1. interstitial hydrogen in amorphous indium gallium zinc oxide (In:Ga:Zn = 2:1:1), mean over sites: DD-PBE0 (remark: a learned potential made the glass; not checked against measurements) Em,min for one proton hop to another O, q = +1 0.73 eV
2. one H sitting in an O vacancy of amorphous In-Zn oxide having In:Zn = 1:3, mean over sites: hybrid DFT (HSE06) (remark: a learned potential made the glass; not checked against measurements; in r2SCAN it would probably ionise first at some sites) minimum barrier for a single hop converting M–H to hydroxyl, q = +1 1.23 eV
3. an O vacancy in amorphous In-Zn oxide (In:Zn = 1:2), mean over sites: DD-PBE0 (remark: a learned potential made the glass; not checked against measurements) minimum activation energy for a single vacancy jump, charge state +2 0.48 eV
4. an O vacancy in amorphous In-Zn oxide (In:Zn = 1:5), mean over sites: DD-PBE0 (remark: a learned potential made the glass; not checked against measurements; only 5 of 24 sites gave a value; in r2SCAN it would probably ionise first at most sites; a larger cell would probably lower r2SCAN's barrier at most sites) minimum activation energy for a single vacancy jump, charge state 0 1.32 eV
5. interstitial H in amorphous In-Ga-Zn oxide (In:Ga:Zn = 2:1:3), mean over sites: hybrid DFT (HSE06) (remark: a learned potential made the glass; not checked against measurements; only 10 of 28 sites gave a value; in r2SCAN it would probably ionise first at some sites; a larger cell would probably lower r2SCAN's barrier at most sites) minimum barrier for a single hop converting M–H to hydroxyl, q = -1 1.03 eV
6. interstitial H2 in an amorphous In–Ga–Zn oxide with atomic ratio In:Ga:Zn = 3:1:2, mean over sites beside voids: HSE06 (relaxed in HSE06) (remark: a learned potential made the glass; not checked against measurements) barrier height of the easiest single hop taking H2 to one H on metal and an OH group, charge state 0 0.57 eV, minimum Ea for one intersite jump of H2 (q = 0) 0.94 eV
7. one H sitting in an O vacancy of amorphous In-Ga oxide having In:Ga = 2:1, mean over 3 sites with 4 In around the site: hybrid DFT (HSE06) (remark: a learned potential made the glass; not checked against measurements; in r2SCAN it would probably ionise first at some sites) Ea,min of a single metal-to-metal H hop, q = +1 1.66 eV
8. one H atom captured in an O vacancy in a-InGaZnO_x (In:Ga:Zn = 5:1:3), mean over 5 sites with 3 In + 1 Zn around the site: hybrid DFT (HSE06) (remark: a learned potential made the glass; not checked against measurements; in r2SCAN it would probably ionise first at some sites) minimum barrier for a single hop converting M–H to hydroxyl, q = +1 1.17 eV
9. an O vacancy holding one H in amorphous InGaZnO4 of low density (5.24 g/cm³), mean over sites: HSE06 (relaxed in HSE06) (remark: a learned potential made the glass; not checked against measurements) minimum barrier for a single hop converting M–H to hydroxyl, q = +1 1.35 eV, Ea,min of a single metal-to-metal H hop, q = +1 1.31 eV
10. an O vacancy in amorphous In-Ga-Zn oxide (In:Ga:Zn = 1:4:1), mean over sites: HISS (remark: a learned potential made the glass; not checked against measurements) minimum activation energy for a single vacancy jump, charge state +2 0.82 eV
11. vacant O site in amorphous In–Zn oxide (In:Zn = 5:1), mean over 9 sites with 4 In around the O site: hybrid DFT (HSE06) (remark: a learned potential made the glass; not checked against measurements) minimum activation energy for a single vacancy jump, charge state +2 0.63 eV
12. vacant O site in amorphous Ga–Zn oxide (Ga:Zn = 1:2), mean over sites: HISS (remark: a learned potential made the glass; not checked against measurements) minimum activation energy for a single vacancy jump, charge state +2 0.82 eV
13. one H atom captured in an O vacancy in a-InGaZnO_x (In:Ga:Zn = 4:2:3), mean over sites: DD-PBE0 (remark: a learned potential made the glass; not checked against measurements; in r2SCAN it would probably ionise first at some sites) minimum barrier for a single hop converting M–H to hydroxyl, q = +1 1.24 eV, Ea,min of a single metal-to-metal H hop, q = +1 1.78 eV
14. oxygen vacancy in amorphous In–Ga–Zn–O (In:Ga:Zn = 1:1:2), mean over sites: hybrid DFT (HSE06) (remark: a learned potential made the glass; not checked against measurements) minimum activation energy for a single vacancy jump, charge state +2 0.69 eV
15. one H sitting in an O vacancy of amorphous In-Ga oxide having In:Ga = 1:2, mean over sites: HISS (remark: a learned potential made the glass; not checked against measurements) Ea,min of a single metal-to-metal H hop, q = +1 1.53 eV, minimum barrier for a single hop converting M–H to hydroxyl, q = +1 1.52 eV
16. amorphous Ga-Zn-O (Ga:Zn = 5:1) containing one interstitial H2 molecule, mean over sites beside voids: HISS (remark: a learned potential made the glass; not checked against measurements) barrier height of the easiest single hop taking H2 to one H on metal and an OH group, charge state 0 0.96 eV, minimum Ea for one intersite jump of H2 (q = 0) 0.89 eV
17. oxygen vacancy in amorphous In–Ga–Zn–O (In:Ga:Zn = 1:2:1), mean over 6 sites with 1 In + 2 Ga around the O site: hybrid DFT (HSE06) (remark: a learned potential made the glass; not checked against measurements) minimum activation energy for a single vacancy jump, charge state +2 0.65 eV
18. O vacancy occupied by two H in amorphous Ga-Zn oxide with Ga:Zn = 1:1, mean over sites: DFT (r2SCAN) (remark: a learned potential made the glass; not checked against measurements) Ea,min of a single metal-to-metal H hop, q = 0 1.01 eV, lowest activation energy Ea for forming H2 from two metal–hydrogen bonds in one step (charge 0) 1.36 eV, min. single-hop barrier (2 metal-bound H → 1 metal-bound H + OH, charge 0) 1.53 eV
19. amorphous gallium zinc oxide (Ga:Zn = 1:5 in atomic ratio) with interstitial hydrogen, mean over sites: hybrid DFT (HSE06) (remark: a learned potential made the glass; not checked against measurements; a larger cell would probably lower r2SCAN's barrier at most sites) minimum barrier for a single hop converting M–H to hydroxyl, q = -1 1.07 eV
20. vacant O site in amorphous In–Ga oxide (In:Ga = 1:5), mean over sites: DD-PBE0 (remark: a learned potential made the glass; not checked against measurements) minimum activation energy for a single vacancy jump, charge state +2 0.72 eV
21. an O vacancy holding two H in amorphous In-Ga-Zn oxide (In:Ga:Zn = 1:3:6), mean over sites: HISS (remark: a learned potential made the glass; not checked against measurements) min. single-hop barrier (2 metal-bound H → 1 metal-bound H + OH, charge 0) 1.43 eV, Ea,min of a single metal-to-metal H hop, q = 0 0.88 eV
22. V_O-2H complex in a-InGaZnO with In:Ga:Zn = 1:3:2, mean over sites: hybrid DFT (HSE06) (remark: a learned potential made the glass; not checked against measurements) Ea,min of a single metal-to-metal H hop, q = 0 0.69 eV, lowest activation energy Ea for forming H2 from two metal–hydrogen bonds in one step (charge 0) 1.41 eV, min. single-hop barrier (2 metal-bound H → 1 metal-bound H + OH, charge 0) 1.48 eV
23. amorphous indium zinc oxide (In:Zn = 2:1 in atomic ratio) with interstitial hydrogen, mean over sites: hybrid DFT (HSE06) (remark: a learned potential made the glass; not checked against measurements) Em,min for one proton hop to another O, q = +1 0.74 eV
24. interstitial H in amorphous In-Ga-Zn oxide (In:Ga:Zn = 2:3:1), mean over sites: DFT (r2SCAN) (remark: a learned potential made the glass; not checked against measurements) Em,min for one proton hop to another O, q = +1 0.62 eV
25. interstitial H in amorphous In-Ga-Zn oxide (In:Ga:Zn = 10:1:1), mean over 6 sites with 2 In + 1 Zn around the hydroxyl's O: hybrid DFT (HSE06) (remark: a learned potential made the glass; not checked against measurements) Em,min for one proton hop to another O, q = +1 0.75 eV
26. interstitial hydrogen in amorphous indium gallium zinc oxide (In:Ga:Zn = 3:1:1), mean over 4 sites with 2 In + 1 Zn around the hydroxyl's O: hybrid DFT (HSE06) (remark: a learned potential made the glass; not checked against measurements) Em,min for one proton hop to another O, q = +1 0.60 eV
27. interstitial hydrogen in amorphous indium gallium zinc oxide (In:Ga:Zn = 2:2:1), mean over sites: DFT (r2SCAN) (remark: a learned potential made the glass; not checked against measurements; in r2SCAN it would probably ionise first at some sites) Ea,min of a single metal-to-metal H hop, q = -1 0.64 eV
28. an O vacancy holding two H in amorphous Ga-Zn oxide (Ga:Zn = 2:1), mean over 3 sites with 3 Ga around the site: hybrid DFT (HSE06) (remark: a learned potential made the glass; not checked against measurements) Ea,min of a single metal-to-metal H hop, q = 0 1.09 eV, min. single-hop barrier (2 metal-bound H → 1 metal-bound H + OH, charge 0) 1.72 eV
29. single hydrogen atom at an oxygen vacancy site in a-Ga2O3, mean over sites: HISS (remark: a learned potential made the glass; not checked against measurements) minimum barrier for a single hop converting M–H to hydroxyl, q = +1 1.54 eV, Ea,min of a single metal-to-metal H hop, q = +1 1.75 eV
30. O vacancy occupied by two H in amorphous In-Zn oxide with In:Zn = 1:1, mean over sites: HISS (remark: a learned potential made the glass; not checked against measurements; a larger cell would probably lower r2SCAN's barrier at most sites) lowest activation energy Ea for forming H2 from two metal–hydrogen bonds in one step (charge 0) 1.37 eV, min. single-hop barrier (2 metal-bound H → 1 metal-bound H + OH, charge 0) 1.21 eV
31. an O vacancy in amorphous In-Ga oxide (In:Ga = 1:1), mean over sites: DD-PBE0 (remark: a learned potential made the glass; not checked against measurements; in r2SCAN it would probably ionise first at most sites; a larger cell would probably lower r2SCAN's barrier at most sites) minimum activation energy for a single vacancy jump, charge state 0 1.87 eV